Simulation summary

Crystal, Symmetry, System, Method, Remark, Ballistic conductance [G₀], Ballistic conductance per cross-sectional area [×10¹⁵ S/m²], Ratio to the bulk's ballistic conductance per area, Ratio to the bulk's conductivity (at the same constant relaxation time)
nickel monoaluminide (NiAl), No. 221, "isolated [100] nanowire with a diameter of 0.91 nm, made, wire stoichiometry Al8Ni8, 16 atoms in the 1D unit cell, temperature 300 K, axial current flow", RPBE on rescaled r2SCAN geometries, not checked against measurements; functionals differ widely on its moments, 11.1, 1.27, 1.31, 0.750